DFT results

compound; space group; method; result
SrLa2In3; P4/mmm; DFT (r2SCAN); "average Bader volume per Sr atom 21.7 Å³; average Bader volume per La atom 26.7 Å³; average Bader volume per In atom 38.7 Å³"
Ba2ZrSe4; P21/m; r2SCAN+rVV10; "average Bader volume per Ba atom 28.4 Å³; average Bader volume per Zr atom 15.5 Å³; average Bader volume per Se atom 40.0 Å³"
ZrCo2Ni4; I4/mmm; DFT (r2SCAN); "average Bader volume per Zr atom 12.7 Å³; average Bader volume per Co atom 11.2 Å³; average Bader volume per Ni atom 12.4 Å³"
LiAgUCl6; P-31c; r2SCAN+U; "average Bader volume per Li atom 3.7 Å³; average Bader volume per Ag atom 20.0 Å³; average Bader volume per U atom 19.0 Å³; average Bader volume per Cl atom 30.8 Å³"
Ca3AgHf3F20; P63/m; DFT (r2SCAN); "average Bader volume per Ag atom 15.4 Å³; average Bader volume per Ca atom 11.6 Å³; average Bader volume per Hf atom 9.4 Å³; average Bader volume per F atom 15.9 Å³"
K2BaAcF8; I-4m2; DFT (r2SCAN); "average Bader volume per K atom 19.0 Å³; average Bader volume per Ba atom 24.0 Å³; average Bader volume per Ac atom 21.2 Å³; average Bader volume per F atom 16.9 Å³"
La4Fe3In16; P4/mmm; DFT (r2SCAN); "average Bader volume per La atom 23.8 Å³; average Bader volume per Fe atom 16.4 Å³; average Bader volume per In atom 26.4 Å³"
Sr8PtCu2; C2/m; r2SCAN+rVV10; "average Bader volume per Sr atom 40.9 Å³; average Bader volume per Pt atom 53.8 Å³; average Bader volume per Cu atom 44.0 Å³"
Ca9Ga10Nb2Si6O42; P1; DFT (r2SCAN); "average Bader volume per Ca atom 12.4 Å³; average Bader volume per Ga atom 7.8 Å³; average Bader volume per Nb atom 8.8 Å³; average Bader volume per Si atom 2.9 Å³; average Bader volume per O atom 14.8 Å³"
Th4Sb2AsP; P2/m; r2SCAN+rVV10; "average Bader volume per Th atom 24.4 Å³; average Bader volume per Sb atom 37.6 Å³; average Bader volume per As atom 30.0 Å³; average Bader volume per P atom 28.2 Å³"
MgGaRhO4; P4122; DFT (r2SCAN); "average Bader volume per Mg atom 4.4 Å³; average Bader volume per Ga atom 9.0 Å³; average Bader volume per Rh atom 11.5 Å³; average Bader volume per O atom 12.1 Å³"
Nb4AlSb2; I4/mcm; DFT (r2SCAN); "average Bader volume per Nb atom 17.2 Å³; average Bader volume per Al atom 11.7 Å³; average Bader volume per Sb atom 28.1 Å³"